Calculated properties

bilayer with Bi2Se3 on top of HfSSe; HSE06 with r2SCAN's spin-orbit shift; theoretical E_g(HfSSe): 1.41 eV; theoretical E_g(Bi2Se3): 0.915 eV
Ta2O5 (111) covered by In (101); r2SCAN+rVV10; interface spacing: 1.99 Å